Computed values

At the r2SCAN meta-GGA level, the (10-10) surface of Fe2P-type Mn2P (P-62m) (ending in Mn over P, Mn and Mn and, on the other side, ending in Mn over P, Mn and MnP) shows an average surface formation energy of 1.66 J/m2 and an average of the principal surface stresses (mean of both faces, tension positive) of -0.4 N/m.
According to r2SCAN meta-GGA, A-site-ordered perovskite LaCu3Ru4O12(110) (terminated by 2 O over O) has an average surface formation energy of 1.55 J/m2 and an average of the principal surface stresses (mean of both faces, tension positive) of 1.3 N/m.
According to r2SCAN meta-GGA, Sr3Ru4Ga4(110) (I-43m, no. 217) (terminated by Ga over 2 Sr and, on the other side, terminated by Ru over SrRu2Ga2) has an average surface formation energy of 1.25 J/m2 and an average of the principal surface stresses (mean of both faces, tension positive) of 1.0 N/m.
According to r2SCAN meta-GGA, Sc2Cu2Zn3(001) (C2/m, no. 12) (terminated by Sc over Cu and, on the other side, terminated by Zn over Zn) has an average surface formation energy of 1.50 J/m2 and an average of the principal surface stresses (mean of both faces, tension positive) of 1.2 N/m.
At the r2SCAN meta-GGA level, La4Rh3(211) (I-43d, no. 220) (terminated by a half layer of La over La and Rh) shows an average surface formation energy of 0.95 J/m2 and an average of the principal surface stresses (mean of both faces, tension positive) of 1.3 N/m.
At the r2SCAN meta-GGA level, YCoIn5(100) (P4/mmm, no. 123) (terminated by YCoIn2 over 3 In and, on the other side, terminated by 3 In over YCoIn2) shows an average surface formation energy of 0.97 J/m2 and an average of the principal surface stresses (mean of both faces, tension positive) of 1.8 N/m.
At the r2SCAN meta-GGA level, Heusler HoPd2Sn(111) (terminated by Ho over Pd and, on the other side, terminated by Pd over Sn) shows an average surface formation energy of 1.35 J/m2 and an average of the principal surface stresses (mean of both faces, tension positive) of 2.7 N/m.
At the r2SCAN meta-GGA level, Ba3Zn4Si2(20-1) (C2/m, no. 12) (terminated by a half layer of Zn over Ba and, on the other side, terminated by a half layer of Zn over Zn) shows an average surface formation energy of 0.73 J/m2 and an average of the principal surface stresses (mean of both faces, tension positive) of 0.2 N/m.
According to r²SCAN+rVV10, Cu2CdSnTe2S2(010) (Fmm2, no. 42) (terminated by Cu2Te2 over CdSnS2 and, on the other side, terminated by CdSnS2 over Cu2Te2) has an average surface formation energy of 0.45 J/m2 and an average of the principal surface stresses (mean of both faces, tension positive) of 1.1 N/m.
At the r2SCAN meta-GGA level, Mg4IrPdSi2(10-11) (P-6m2, no. 187) (terminated by a half layer of Mg over MgSi and Pd and, on the other side, terminated by a half layer of Mg over Mg, MgSi and Ir) shows an average surface formation energy of 1.26 J/m2 and an average of the principal surface stresses (mean of both faces, tension positive) of 1.3 N/m.
According to r2SCAN meta-GGA, Mg3Pd4Ga(001) (I4/mmm, no. 139) (terminated by 2 Pd over MgGa and, on the other side, terminated by 2 Mg over 2 Pd) has an average surface formation energy of 1.54 J/m2 and an average of the principal surface stresses (mean of both faces, tension positive) of 1.3 N/m.
At the r2SCAN meta-GGA level, ordered TiGe0.25Si0.75(001) (P21/m, no. 11) (terminated by a half layer of Ge over Si and, on the other side, terminated by a half layer of Ge over Ti) shows an average surface formation energy of 2.29 J/m2 and an average of the principal surface stresses (mean of both faces, tension positive) of 2.2 N/m.
According to r²SCAN+rVV10, La2RhBi4(101) (P-4m2, no. 115) (terminated by a half layer of Bi over Bi and RhBi and, on the other side, terminated by a half layer of Bi over Bi and La) has an average surface formation energy of 0.89 J/m2 and an average of the principal surface stresses (mean of both faces, tension positive) of 0.8 N/m.
According to r2SCAN meta-GGA, Cu3AsSe3S(001) (Cm, no. 8) (terminated by a half layer of Cu over 2 Se and, on the other side, terminated by a half layer of Cu over SeS) has an average surface formation energy of 0.43 J/m2 and an average of the principal surface stresses (mean of both faces, tension positive) of 0.1 N/m.
According to r2SCAN meta-GGA, PtGaO2(10-11) (R-3m, no. 166) (terminated by Pt over O and, on the other side, terminated by O over Ga) has an average surface formation energy of 2.08 J/m2 and an average of the principal surface stresses (mean of both faces, tension positive) of 1.4 N/m.
According to r²SCAN+rVV10, CuSn2Sb3(001) (Cc, no. 9) (terminated by Sb over 2 Sb and, on the other side, terminated by Cu over 2 Sn) has an average surface formation energy of 0.64 J/m2 and an average of the principal surface stresses (mean of both faces, tension positive) of 0.9 N/m.
At the r2SCAN meta-GGA level, the (010) surface of LuNiSn4 (Cmmm) (ending in Lu over Sn and, on the other side, ending in 2 Sn over Ni) shows an average surface formation energy of 0.77 J/m2 and an average of the principal surface stresses (mean of both faces, tension positive) of 0.7 N/m.
According to r²SCAN+rVV10, Ba2GeSb4S10(001) (P42/mbc, no. 135) (terminated by 2 S over Ba2Ge and, on the other side, terminated by 2 S over Sb4S2) has an average surface formation energy of 0.45 J/m2 and an average of the principal surface stresses (mean of both faces, tension positive) of 0.4 N/m.
At the r2SCAN meta-GGA level, the (11-20) surface of Ir6Sn5B2 (P-62m) (ending in half a plane of Sn over 2 Sn and, on the other side, ending in half a plane of Sn over Sn2B2) shows an average surface formation energy of 1.24 J/m2 and an average of the principal surface stresses (mean of both faces, tension positive) of 1.2 N/m.
At the r2SCAN meta-GGA level, Y3Si4(010) (Cmcm, no. 63) (terminated by 2 Si over Y and, on the other side, terminated by Y over 2 Si) shows an average surface formation energy of 1.05 J/m2 and an average of the principal surface stresses (mean of both faces, tension positive) of 0.7 N/m.
At the r2SCAN meta-GGA level, hexagonal CrSi2(10-11) (terminated by a half layer of Si over Si) shows an average surface formation energy of 2.33 J/m2 and an average of the principal surface stresses (mean of both faces, tension positive) of 2.6 N/m.
At the r2SCAN meta-GGA level, Sc4Ru3Al(01-12) (R-3m, no. 166) (terminated by 2 Sc over 2 Ru and, on the other side, terminated by RuAl over 2 Sc) shows an average surface formation energy of 2.07 J/m2 and an average of the principal surface stresses (mean of both faces, tension positive) of 2.0 N/m.
According to r2SCAN meta-GGA, VIr2Al8(011) (Immm, no. 71) (terminated by V over Al and, on the other side, terminated by Al over Al and IrAl) has an average surface formation energy of 2.04 J/m2 and an average of the principal surface stresses (mean of both faces, tension positive) of 0.3 N/m.
According to r2SCAN meta-GGA, AgMg2InS4(110) (I-42m, no. 121) (terminated by AgInS2 over Mg2S2 and, on the other side, terminated by Mg2S2 over AgInS2) has an average surface formation energy of 0.58 J/m2, an E − E_VBM of occupied surface states of 0.31 eV and an average of the principal surface stresses (mean of both faces, tension positive) of 0.1 N/m.